We ran HSE06 hybrid DFT on C on Si's site next to interstitial C in diamond cubic Si (Fd-3m) (charge 0, spin 1, about D2d symmetry, nucleus: Si with 4 Si at 2.34 to 2.36 Å, 3.95 Å from the atom with the most spin, mean of 4 alike) (remark: the isotropic part lacks core polarization) and found that its principal ²⁹Si hyperfine value (smallest in size) is 1.04 MHz, its principal ²⁹Si hyperfine value (middle in size) is 1.45 MHz and its principal ²⁹Si hyperfine value (largest in size) is 1.61 MHz.